DFT results

Calculations on Co lattice-matched in-plane to an Al(110) substrate with RPBE (remark: the same calculation in r2SCAN+rVV10 missed its lab check on wetting; includes a change of the substrate itself; a form with a torn or sheared substrate is lower) yield an energy per atom to add monolayer 1 from the unstrained bulk metal (negative if it wets) of -0.04 eV, an energy per atom to add monolayer 2 from the unstrained bulk metal of 0.77 eV, a change in surface energy from the first monolayer, against the bulk metal of -0.06 J/m², a binding energy per atom of the first monolayer against free atoms (positive if bound) of 4.39 eV and an energy per atom to bury the first monolayer under the substrate's top layer of -0.64 eV.
Calculations on the (31-42) TB in WC (WC type) with r2SCAN (remark: not checked against measurements) yield a work of separation to the crystal's plain, relaxed faces of 4.67 J/m² and a work of cleaving the perfect crystal on the boundary's planes of 8.48 J/m².
Calculations on polar orthorhombic (Pca21) Hf0.5Zr0.5O2 with Y on 12.5% of the cation sites and Nb on 12.5% of the cation sites (stress-free, one quasi-random Hf12Zr12Y4Nb4O64 cell, uniform polarization reversal with the polar and spacer layers swapping roles) with PBEsol (remark: the same calculation in r2SCAN+rVV10 missed its lab check; another path to the same state is lower; real films switch at far lower fields) yield an intrinsic coercive field from the path's steepest slope (forward) of 11.6 MV/cm and an intrinsic coercive field from the path's steepest slope (backward) of 12.8 MV/cm.
With r2SCAN+rVV10//rev-vdW-DF2, we obtain for the surface reaction SiH2I* → SiHI* + H* on the Ni-terminated δ-Ni2Si(100) surface (axes b < a < c) (remark: the same calculation in rev-vdW-DF2 missed its lab check; a pose with a barely broken bond is lower) an activation barrier from the adsorbed reactant of 0.59 eV.
With RPBE ΔSCF on r2SCAN+rVV10 geometries, we obtain for an I atom (bonded to Hf, and to 3 Mo of the surface; one of 3 alike) of intact adsorbed HfI4 on clean Mo(110) (surface coverage 0.89 nm⁻²) (remark: not checked against measurements; partly dissociated, with a bond stretched by over 18%) a core-level I 3d5/2 binding-energy shift (relative to I bonded to Hf in gaseous HfI4, after adding the adsorbate-free surface's work function) of -1.22 eV.
With r2SCAN+rVV10, we obtain for aluminum- and niobium-codoped HfO2, space group Pbcn (No. 60), cation-site fractions 12.5% Al and 12.5% Nb (relaxed lattice parameters and positions (zero stress), one Hf24Al4Nb4O64 SQS, no configurational averaging) a volume per cation site of 34.89 Å³.
With rev-vdW-DF2//r2SCAN+rVV10, we obtain for the reaction O-H* + Si2H6 → O-SiH3* + SiH4 on amorphous Al2O3 with 7.2 OH per nm² (1.11 nm² cell) (remark: not checked against measurements; one patch of a glass that a learned potential made; other bonds change too; the slab has a lower form) a reaction energy (from the separated reactants to the adsorbed products) of -1.49 eV, a reaction energy (from the separated reactants to the separated products) of -1.23 eV and a desorption energy of the gaseous product of 0.25 eV.
With r2SCAN, we obtain for an extra Ru atom in amorphous Ta4N (relaxed from the largest voids, mean over sites) (remark: this method missed its lab check; a learned potential made the glass; single hops understate the barrier to diffusion) a barrier of the easiest single hop of 1.94 eV and a solution energy at the easiest hop's saddle (against bulk Ru) of 1.23 eV.